According to HSE06 hybrid DFT, Pt_Ti in tetragonal TiSrO3 (space group I4/mcm) (charge -1, spin 1/2, about C1 symmetry, nucleus: Ti with 6 O at 1.79 to 2.03 Å, 3.93 Å from the atom with the most spin) (remark: hardly checked against measurements for such a metal; some of the distortion may be the host's own) has a smallest-magnitude principal value of the ⁴⁷Ti hyperfine tensor of -6.75 MHz, a principal titanium-47 hyperfine parameter of intermediate magnitude of -7.20 MHz, a ⁴⁷Ti principal hyperfine coupling constant (largest in magnitude) of -12.1 MHz and a core spin-polarisation contribution to the ⁴⁷Ti Fermi contact term of 3.16 MHz.